HNO3 (P21/c): calculated and measured properties

Density
- calculated, r2SCAN+rVV10: 2.07 g/cm³
- measured: 1.895 g/cm³ (single crystal, calculated from lattice constants, X-ray)